First-principles data

Formula	Space group	Functional	Volume [Å³ per atom]
ordered Cs0.5Rb1.5Cd2OS2	P1	SevenNet-l3i5 (machine-learned potential)	27.0